indium vanadate [Cmcm] / evGW@r²SCAN / calculated E_g 6.26 eV
ordered Mg₀.₅Zn₀.₅S₀.₅Se₀.₅ [Cm], Li on the Zn site (Li_Zn) (site 1 of 3), substitution level 1/9 / vdW-DF2 (remark: doubtful) / total spin magnetic moment of the cell 0.003 Bohr magnetons / largest single-site spin moment (m_max) 0.001 Bohr magnetons
titanium copper antimonide TiCu₂Sb [P4/mmm], neutral Ti antisite on the Sb site (Ti_Sb), 32-atom supercell / DFT (LDA) / DOS within ~0.4 eV of E_F 0.668 states/eV per atom
La₆In₂NO [Fm-3m], Ge on the In site (Ge_In), substitution level 1/8 / DFT (PBEsol) (remark: doubtful) / ΔE_sub -0.21 eV
Ti6V2CN3 [Cm], P substituting for N (site 2 of 3), 16.7% P / DFT (LDA) / DOS within ~0.4 eV of E_F 0.680 states/eV per atom
Y8Ge5Sn [I-4], Sb substituting for Ge (site 1 of 2), 1 in 10 / hybrid DFT (HSE06) / DOS within ~0.4 eV of E_F 0.474 states/eV per atom
LiMoOsAl intermetallic [F-43m], (110) slab, 10.6 Å thin film / MS-PBEl / work function φ 3.99 eV
NiAl5 [P-3m1], (11-20) surface, 7.0 Å film / hybrid DFT (HSE06) (remark: doubtful) / DOS within ~0.2 eV of E_F 0.278 states/eV per atom
titanium niobium carbide Ti₃Nb₂C₄ [C2/m], (001) slab, 19.6 Å thin film / hybrid DFT (HSE06) / work function φ 3.36 eV
Y₃Ru₂Au intermetallic [P4/mmm], Cd on the Au site (Cd_Au), substitution level 1/4 / r²SCAN+SOC / DOS within ~0.4 eV of E_F 0.505 states/eV per atom
Pt₃Al intermetallic [Pm-3m], Be on the Al site (Be_Al), substitution level 1/8 / AM05 (remark: doubtful: it includes the strain energy of another functional's geometry) / ΔE_sub 1.80 eV
barium tin germanide BaSn₂Ge₂ [I4/mmm], (100) slab, 7.4 Å thin film / DFT (PBEsol) / surface energy per unit area 0.43 J/m^2
KSn2Se2S2 [P1] / hybrid DFT (HSE06) / mass density 3.671 g/cm^3 / average nearest-neighbor distance ⟨d_NN⟩ 2.562 Å / unit cell dimension a 6.485 Å / lattice constant b 7.449 Å / unit-cell parameter c 9.878 Å / average distance from Se to the nearest atom 2.512 Å
Sc2NiAl4Ge2 [I4/mmm], (001) surface, 9.3 Å film / DFT (r2SCAN) / surface energy per unit area 1.12 J/m^2
VRu₃ intermetallic [P6₃/mmc], (0001) slab, 6.3 Å thin film / DFT (PBEsol) / surface energy per unit area 2.71 J/m^2
Nb₅IrRh₄ intermetallic [P4/mmm], (110) slab, 8.0 Å thin film / hybrid DFT (HSE06) / work function φ 4.36 eV